At the SCAN level, CuInSnGeO6 [R3] (remark: doubtful: it includes the strain energy of another functional's geometry) shows an energy of mixing from CuInSn2O6 and CuInGe2O6 in the R3 structure of 35.07 meV/atom.